RPBE ΔSCF on r²SCAN+rVV10 geometries run on clean TiN(100), N atom (bonded to 2 H, and to Ti of the surface) of intact adsorbed NH2, θ = 0.86 nm⁻² (remark: not checked against measurements; the hole is probably overscreened in this small cell) finished: core-level N 1s binding-energy shift (relative to N bonded to 3 H in gaseous NH3, after adding the adsorbate-free surface's work function) = -5.28 eV
RPBE ΔSCF on r²SCAN+rVV10 geometries run on bare (0001)-oriented ruthenium surface, N atom (in C4H12N2Si; bonded to 2 C and Si, and to Ru of the surface) of reacted SiH2(NMe2)2 (split into C4H13N2Si (on Ru) and H (on Ru)), θ = 0.99 nm⁻² (remark: not checked against measurements; other products may be lower) finished: core-level N 1s binding-energy shift (relative to N bonded to 2 C and Si in gaseous SiH2(NMe2)2, after adding the adsorbate-free surface's work function) = -0.17 eV
RPBE ΔSCF on r²SCAN+rVV10 geometries run on bare (111)-oriented iridium surface, N atom (bonded to 2 C and Ta; N-C 1.45 to 1.47 Å, N-Ta 2.06 Å) of intact adsorbed Ta(NMe2)5, θ = 0.98 nm⁻² (remark: not checked against measurements; partly dissociated, with a bond stretched by over 18%) finished: core-level N 1s binding-energy shift (relative to N bonded to 2 C and Ta in gaseous Ta(NMe2)5, 1.44, 1.45 and 2.03 Å from its heavy neighbours, after adding the adsorbate-free surface's work function) = 0.42 eV
r²SCAN ΔSCF run on beta-trisilicon tetranitride in P6₃/m, Sn replacing Si, charge -2, atom: N with 2 Si at 1.62 Å, 1.8 Å from the defect (remark: such values missed their lab check) finished: core-level N 1s binding-energy shift (relative to the same site in the perfect crystal) = -3.52 eV, core-level N 1s binding-energy shift (relative to the mean over N's sites in the perfect crystal) = -3.82 eV, initial-state part of the N 1s shift (relative to the same site in the perfect crystal) = -3.36 eV, final-state (screening) part of the N 1s shift (relative to the same site in the perfect crystal) = -0.16 eV